Crystal & Symmetry & Theory & Shear elastic modulus [GPa] & Modulus of elasticity in tension [GPa] \\
\hline
Zn4Te3Se & I-42m & r2SCAN+rVV10 & 26 & 68 \\
GaPt$_{2}$ & Pmma, #51 & r²SCAN & 74 & 199 \\
Gd$_{6}$O$_{12}$W & R$\bar{3}$, #148 & r2SCAN+rVV10 & 70 & 182 \\
AsCdPSi & I2$_{1}$2$_{1}$2$_{1}$, #24 & r2SCAN+D4 & 38 & 99 \\
Hf4GaC2 & P63/mmc & r²SCAN & 96 & 238 \\
ordered YTe$_{0.2}$Se$_{0.8}$ & C2/m, #12 & r²SCAN & 34 & 89 \\
Zr2TcIn & Fm-3m & r2SCAN+rVV10 & 40 & 111 \\
B$_{6}$Hf$_{2}$Ta & P6/mmm, #191 & r²SCAN & 236 & 550 \\
Ba$_{3}$F$_{12}$Y$_{2}$ & P4/mbm, #127 & r²SCAN & 23 & 61 \\
Mg2CdS3 & Fdd2 & r²SCAN & 20 & 53 \\
CaCdO$_{2}$ & Pnma, #62 & r²SCAN & 50 & 134 \\
CuTe$_{2}$Ti & P2$_{1}$/m, #11 & r²SCAN & 34 & 84 \\
HgPbSr & P6$_{3}$mc, #186 & r2SCAN+rVV10 & 25 & 63 \\
As$_{4}$CdGa$_{4}$S & R3m, #160 & r²SCAN & 40 & 100 \\
Na$_{2}$O$_{7}$Ti$_{3}$ & P2$_{1}$/m, #11 & GGA-PBEsol & 44 & 116 \\
BaHg & Pm-3m & r²SCAN & 15 & 38 \\
BeCd$_{3}$Se$_{4}$ & I$\bar{4}$2m, #121 & r²SCAN & 21 & 57 \\
Zn3Ti2O7 & Cmc21 & r²SCAN & 77 & 200 \\
hexagonal AsRuZr & - & r²SCAN & 88 & 230 \\
TiNi3-type Pd$_{3}$Th & P6$_{3}$/mmc, #194 & r²SCAN & 53 & 142 \\
Cd$_{7}$Sb$_{32}$Sn$_{16}$Zn$_{8}$Zr & P$\bar{4}$, #81 & r2SCAN+rVV10 & 22 & 56 \\
Pt$_{8}$Ta & I4/mmm, #139 & r²SCAN & 89 & 241 \\
YNiHg & Cmcm & r²SCAN & 32 & 84 \\
C$_{2}$LaNaO$_{6}$ & Pmc2$_{1}$, #26 & r²SCAN & 34 & 88 \\